Simulation summary

orthorhombic SeS (selenium monosulfide) [P2<sub>1</sub>2<sub>1</sub>2<sub>1</sub>], Cl<sub>Se</sub> center (site 2 of 2), 1 in 16 by rVV10 => theoretical largest gap near E<sub>F</sub> 0.552 eV, theoretical occupied-unoccupied gap 0.304 eV
orthorhombic LiO<sub>2</sub> (lithium superoxide) [Pbca], (001) surface, 3.7 Å film by r²SCAN => surface energy 0.37 J m-2
NiCu6Zn [P4/mmm], Li substituting for Cu (site 1 of 2), 1 in 24 by r2SCAN+rVV10+SOC => DOS within ~0.4 eV of E<sub>F</sub> 0.347 states/eV per atom
tetragonal Y<sub>4</sub>Rh<sub>3</sub>Pd intermetallic [P4/mmm], neutral V<sub>Rh</sub> center (site 1 of 3), 32-atom cell by r2SCAN+SOC => DOS within ~0.4 eV of E<sub>F</sub> 0.486 states/eV per atom
orthorhombic TiWRu<sub>6</sub>Al<sub>4</sub> intermetallic [Pmmm] by GGA-PBEsol => DOS within ~0.4 eV of E<sub>F</sub> 0.499 states/eV per atom
trigonal WNb<sub>5</sub>C<sub>3</sub>N<sub>3</sub> [P3m1], B<sub>N</sub> center (site 2 of 3), 1 in 12 by GGA-PBEsol => DOS within ~0.4 eV of E<sub>F</sub> 0.441 states/eV per atom
tetragonal RuZnSn<sub>4</sub> intermetallic [I4/mcm], neutral Zn<sub>Ru</sub> center, 24-atom cell, from the pure elements by r2SCAN+D3(BJ) => formation enthalpy 3.11 eV
wurtzstannite copper zinc germanium sulfide, Pb<sub>Cu</sub> center, 1 in 8 by SOGGA => substitution energy E<sub>sub</sub> 1.87 eV
monoclinic Pt<sub>5</sub>Ag<sub>3</sub> intermetallic [C2/m], Cu<sub>Ag</sub> center (site 1 of 2), 1 in 9 by GGA-PBEsol => DOS within ~0.4 eV of E<sub>F</sub> 0.938 states/eV per atom
Ga8Se3S5 [P1], neutral Ga vacancy (site 3 of 8), 32-atom cell by rVV10 => theoretical largest gap near E<sub>F</sub> 0.707 eV, theoretical occupied-unoccupied gap 0.000 eV
trigonal Ba<sub>3</sub>SrNb<sub>2</sub>O<sub>9</sub> (barium strontium niobium oxide) [P-3m1], H<sub>O</sub> center (6-fold site), 1 in 18 by mBEEF (remark: doubtful) => net spin magnetic moment per cell 1.003 μ_B
Pd4CuSn [C2/m], (010) surface, 8.6 Å film by HSE => work function Φ 4.31 eV
LaO3 [Cmcm] by SevenNet-0 (machine-learned potential) => ΔH<sub>f</sub> -2.12 eV atom⁻¹
hexagonal KZnP (potassium zinc phosphide) [P6<sub>3</sub>/mmc], (11-20) surface, 8.1 Å film by HSE => theoretical minimum vertical band gap 2.053 eV
ZrIr [P21/m], neutral Ir-on-Zr antisite (14-fold site), 32-atom cell by GGA-PBEsol => DOS within ~0.4 eV of E<sub>F</sub> 0.555 states/eV per atom
orthorhombic LaFe<sub>2</sub>AlO<sub>6</sub> (lanthanum iron aluminum oxide) [Imm2] by GGA-PBEsol (remark: doubtful) => atomic volume 10.2 Å³/atom
monoclinic PdTe<sub>5</sub> (palladium telluride) [P2/m], (100) surface, 15.3 Å film by r²SCAN => work function Φ 4.87 eV
orthorhombic FeNi<sub>5</sub> intermetallic [Cmmm], (010) surface, 20.8 Å film by GGA-PBEsol => DOS within ~0.2 eV of E<sub>F</sub> 0.978 states/eV per atom, spin polarization near E<sub>F</sub> -67.11 %, largest single-site spin moment (m<sub>max</sub>) 2.803 μ_B
orthorhombic CaScCuS<sub>3</sub> (calcium scandium copper sulfide) [Cmcm], Y<sub>Sc</sub> center, 1 in 6 by r²SCAN => substitution energy E<sub>sub</sub> -0.49 eV
rhombohedral SrZn<sub>2</sub>In intermetallic [R3m] by r²SCAN => atomic volume 25.1 Å³/atom
tetragonal In<sub>4</sub>NPAs<sub>2</sub> [P-42m], neutral V<sub>In</sub> center, 32-atom cell by r²SCAN => largest host-atom relaxation distance 0.672 Å
tetragonal ordered Hf<sub>0.5</sub>Zr<sub>0.5</sub>Ga<sub>3</sub> [P4/mmm], neutral Hf<sub>Ga</sub> center (next to 8 Ga and 4 Zr), 32-atom cell by HSE12s => DOS within ~0.4 eV of E<sub>F</sub> 0.317 states/eV per atom
Sr2GeO4 [Ama2] by GGA-PBEsol => lattice constant a 7.872 Å, length of lattice vector b 9.294 Å, c 5.850 Å
hexagonal Sc<sub>3</sub>RuCo<sub>2</sub>Sn<sub>3</sub> intermetallic [P-62m], (10-10) surface, 19.2 Å film by HSE => theoretical bandgap energy 0.00 eV